DFT results

- hafnium niobium ruthenium nitride HfNb<sub>2</sub>Ru<sub>3</sub>N<sub>6</sub> (#149): PBEsol elastic stiffness constant C<sub>33</sub> 673.1 GPa, elastic stiffness constant C<sub>44</sub> 164.3 GPa, Voigt-Reuss-Hill Poisson ratio ν<sub>VRH</sub> 0.295, polycrystalline P-wave velocity 7.179 km s⁻¹, isotropic aggregate V<sub>S</sub> 3.872 km s⁻¹, Debye temperature from elastic constants 593.3 K
- TaPd intermetallic (#129): EAM (force field) (remark: doubtful: it relaxed to a cell whose proportions differ from the given one's by over 8%; without LO-TO splitting) ω<sub>max</sub>(Γ) 163 cm^-1
- ordered Hf<sub>0.75</sub>Zr<sub>0.25</sub>Cl<sub>2</sub> (#160): BEEF-vdW formation enthalpy -1.63 eV atom⁻¹
- Sc4YN5 (I4/m): r2SCAN+rVV10 computed E<sub>gap</sub> 0.41 eV
- ordered In<sub>0.2</sub>Ga<sub>0.8</sub>P (#119): r2SCAN+SOC formation enthalpy -0.48 eV atom⁻¹
- Ga<sub>4</sub>HgP<sub>4</sub>Te (#160): HSE06 computed E<sub>gap</sub> 0.38 eV
- CaNiCu<sub>4</sub> intermetallic (#187): optPBE-vdW formation enthalpy -0.17 eV atom⁻¹
- zirconium titanium niobium nitride Zr<sub>3</sub>Ti<sub>2</sub>NbN<sub>6</sub> (#156): r²SCAN computed E<sub>gap</sub> 0.00 eV
- Mg<sub>3</sub>S<sub>2</sub>Se (#71): GW (G₀W₀@HSE06) computed minimum direct band gap 3.904 eV
- Ta2Ru (I4/mcm): PBEsol+DMFT computed E<sub>gap</sub> 0.00 eV
- Cd<sub>6</sub>S<sub>5</sub>Se (#160): r²SCAN computed E<sub>gap</sub> 1.22 eV
- CdSiSb2 (I-42d): r²SCAN elastic stiffness constant C<sub>13</sub> 40.60 GPa, elastic stiffness constant C<sub>33</sub> 69.74 GPa, elastic stiffness constant C<sub>44</sub> 34.90 GPa, Voigt-Reuss-Hill Poisson ratio ν<sub>VRH</sub> 0.283, polycrystalline P-wave velocity 4.045 km s⁻¹, isotropic aggregate V<sub>S</sub> 2.224 km s⁻¹